DFT results

* the gas-phase dissociation TiH2F → TiH2 + F: B2GP-PLYP-D3(BJ)//ωB97X-D3(BJ) (remark: not checked against measurements) bond dissociation energy at 0 K 6.31 eV
* missing oxygen atom in an amorphous InGaZnO4 network quenched at 270 K/ps, simulation cell of 168 atoms, sample ID 3, Fermi level at the conduction band bottom, energies vs. ½O2: HISS (remark: a learned potential made the glass; not checked against measurements) lowest defect formation energy over all sites, charge state +2 3.50 eV, lowest defect formation energy over all sites, charge state 0 2.32 eV
* clean NiAl(110) slab, intact adsorbed NH2, coverage = 1.08/nm2: r2SCAN on r2SCAN+rVV10 geometries work function of the adsorbate-covered surface 4.36 eV
* gas-phase silyl group transfer between TiF4 and SiH2Cl2 producing Ti(SiHCl2)F3 and HF: r2SCAN-D4//ωB97X-D3(BJ) (remark: not checked against measurements; the saddle lies below the separated products) enthalpy of activation at 298 K (singlet pathway, from separated reactants) 197.6 kJ/mol
* gas-phase reaction ReI2⁻ → ReI + I⁻: ωB97M-V//ωB97X-D3(BJ) (remark: not checked against measurements; a ground state's spin is unsure) energy change on dissociation at 0 K 3.01 eV
* low-cristobalite SiO2(101) carrying 4.9 single silanol (≡Si–OH) sites per nm², etch step (*O)3GeF + HCl(g) → (*O)2GeClF + *OH (HCl breaking the Ge-O back bond; Ge in place of the reacting Si atom), computational cell spanning 1.63 nm² in the surface plane: r2SCAN+rVV10 (remark: so low a frequency is only rough) lower bound on the magnitude of the TS imaginary frequency 143 cm-1
* amorphous In2O3, In atom (bonded to 5 O at 2.09 to 2.22 Å), defect-free, quenched sample 1: HSE06 on r2SCAN geometries (remark: such values missed their lab check, which had only other elements; a learned potential made the glass) C_Q(¹¹⁵In) 204 MHz
* Si dangling bond back-bonded to three O atoms near the Si(001)/SiO2 interface, model 4, 3.3 Å into the a-SiO2 from interface 1: HISS (remark: one site in one model; shallow levels aren't counted; its depth differs with its charge) energetically favored charge state with E_F at the VBM of silicon 1 e, charge state of lowest formation energy at the Si conduction band minimum 0.00 e
* amorphous Ga2O3 (a-Ga2O3), Ga atom (bonded to 4 O; 3.86 Å from the defect) at interstitial H (charge -1; as H on metal; nearest metals Ga at 1.5 Å, Ga at 2.3 Å, Ga at 3.0 Å, Ga at 3.4 Å and Ga at 3.5 Å): r2SCAN (remark: such values missed their lab check; a learned potential made the glass; usually not the lowest form at this charge; includes a lasting rearrangement of the glass) ⁷¹Ga quadrupolar coupling constant C_Q -12.9 MHz, asymmetry parameter η of the electric field gradient tensor 0.57
* an adatom of B on free-standing monolayer 2H-WS2: rev-vdW-DF2 (remark: the same atoms are lower as another defect; not checked against measurements) binding energy of the free neutral atom to the sheet (positive if bound) 2.08 eV
* reaction [Ga(H2O)6]³⁺ + C2H4N4 ⇌ [Ga(C2H4N4)(H2O)5]³⁺ + H2O in aqueous solution, ligand, in any protonation state: 3-amino-1,2,4-triazole: PBE0-D3(BJ)/SMD//B3LYP-D4 with 12 explicit outer waters (remark: the same calculation in ωB97M-V/SMD missed its lab check; the method's mean absolute error on like measurements is 2.2 log units) log10 K_assoc at T = 25 °C 4.9
* electron-attachment-induced fragmentation of vapor-phase AlCl3(C2H4) into AlCl2(C2H4)⁻ and neutral Cl: ωB97M-V//ωB97X-D3(BJ) (remark: not checked against measurements) thermochemical threshold E_th(0 K) 2.34 eV
* otherwise clean Si(001)-2×1 with rebonded SB steps, reaction H* + H* → H2(g) (recombinative desorption) at the two atoms of the upper terrace's last dimer (Si-H and Si-H), 4.73 nm² cell: r2SCAN+rVV10 (remark: the steps were kept buckled, though a level form with spins is lower in some methods) TS distance between the two H atoms that become bonded 0.95 angstrom, R(Si-H) in the transition-state geometry, shorter of the two bonds broken 1.69 angstrom, R(Si-H) in the transition-state geometry, longer of the two bonds broken 2.09 angstrom, lower bound on ν_imag at the transition state 761 cm-1
* C2H4 adsorbed on Ru(0001) precovered with 9.8 CH per nm², 1.02 nm² cell: RPBE//rev-vdW-DF2 (remark: the same calculation in rev-vdW-DF2 missed its lab check on clean surfaces) binding energy to the surface (negative if bound) 0.01 eV, change in adsorption energy relative to the clean surface (positive = weaker binding) 0.54 eV
* wurtzite GaN, native nitrogen interstitial (N_i), Cs geometry, charge q = +1: PBEsol at r2SCAN's lattice N–N bond length at the defect 1.268 angstrom
* pre-reaction complex of the gas-phase oxidative addition Co(CH2CHCH2)(CO)2 + Si2H6 → Co(CH2CHCH2)(SiH3)2(CO)2, S = 0: PW6B95-D3(BJ)//ωB97X-D3(BJ) (remark: not checked against measurements) ΔH(298 K) relative to separated reactants -24.1 kJ/mol
* clean (001) face of TiSi2 in the C54 structure, surface Si atom (bonded to 2 Si and 4 Ti, and to As of the adsorbate; 0.1 Å above the adsorbate-free surface's top heavy atom) beside reacted AsH3 (split into AsH2 (on Si and Ti) and H (on Si and Ti)), coverage = 0.64/nm2: r2SCAN ΔSCF on r2SCAN+rVV10 geometries (remark: its lab check passed, but had no case like this; the thin slab distorts; the surface is metastable, as it has a lower form; other products may be lower) E_B(Si 2p3/2) (E_F = 0, calibrated to one experimental line) 99.42 eV, ΔE_B(Si 2p3/2) relative to the substrate line 0.44 eV, initial-state part of BE(Si 2p3/2) − BE(substrate Si 2p3/2) 0.51 eV, Si 2p3/2 XPS shift due to final-state effects, measured from the substrate's own peak -0.07 eV
* SiH3OCH3(a) → CH3O(a) + SiH3(a) at the Si-terminated NbSi2(10-12) surface: optB88-vdW//rev-vdW-DF2 (remark: the same calculation in rev-vdW-DF2 missed its lab check; the barrier may be too low, as DFT didn't follow the whole path) activation energy (E_a) relative to the adsorbed reactant state 0.23 eV, E_TS relative to the gas-phase reactant -0.77 eV
* OAc⁻ + Ge(OAc) fragmentation channel in DEA to gaseous Ge(OAc)2: PBE0-D3(BJ)//ωB97X-D3(BJ) (remark: not checked against measurements) thermochemical threshold E_th(0 K) 0.94 eV
* amorphous oxide with a metal composition of In:Ga:Zn = 4:2:3, O atom (bonded to 2 In, 1 Ga and 1 Zn at 1.85 to 2.24 Å), pristine structure from quench run 2: r2SCAN (remark: such values missed their lab check; a learned potential made the glass; the sign means little, as η is near 1) ¹⁷O quadrupole coupling constant (C_Q) -2.58 MHz, asymmetry parameter η of the electric field gradient tensor 0.96
* the gas-phase dissociation SnF4(PMe3)⁺ → SnF3(PMe3)⁺ (as loosely held pieces) + F: ωB97M-V//ωB97X-D3(BJ) (remark: not checked against measurements) energy change on dissociation at 0 K 0.77 eV
* clean copper (111) surface, ordered monolayer of the sulfonic acid C6H6O3S (R-SO3H → RSO3* + ½ H2, R = phenyl), molecular coverage 4.55 nm⁻², 2 per periodic cell: rev-vdW-DF2 mean number of adsorbate–substrate bonds 3 per molecule, average O–Cu bond length (molecule–surface) 2.17 angstrom
* step in which adsorbed MoHO2F and adsorbed H react to give adsorbed MoO2F and adsorbed H2 on Mo(110): optB88-vdW//rev-vdW-DF2 (remark: this method puts whole depositions too far uphill) reaction energy with each species adsorbed separately 0.77 eV
* amorphous oxide with a metal composition of In:Ga:Zn = 3:1:2, O atom (bonded to 1 In, 1 Ga and 2 Zn; 3.58 Å from the defect) at interstitial H (charge +1; as a hydroxyl; nearest metals Zn at 2.3 Å, Zn at 2.5 Å, Zn at 2.5 Å, In at 2.6 Å and In at 2.7 Å): LAK on r2SCAN geometries (remark: such values missed their lab check; a learned potential made the glass) ¹⁷O quadrupole coupling constant (C_Q) -3.01 MHz